DFT results

formula	case	method	remark	result
interstitial hydrogen near the interface between amorphous Al2O3 and the underlying amorphous InGa3Zn2O8	d = 1.3 Å from interface 2 into a-InGa3Zn2O8, bonding: 1 O (q = +1), 1 Ga + 1 In (q = -1)	HISS	one site in one model; one charge is only metastable; the glass itself may hold the carrier; not converged with the cell's size; its depth differs with its charge; the same calculation in HSE06 missed its lab check	E(+1/-1) − E_V, with E_V of amorphous InGa3Zn2O8 4.42 eV
O vacancy decorated with 2 H atoms near the amorphous HfO2/amorphous InGa3Zn2O8 interface	0.1 Å deep in a-HfO2, measured from interface 2	DFT-HSE06	one site in one model; one charge is only metastable; the glass itself may hold the carrier; the passivant doesn't stay bonded at the defect; includes a wider rearrangement of the stack; this method missed its lab check	E(+4/+2) − E_V, with E_V of amorphous InGa3Zn2O8 2.91 eV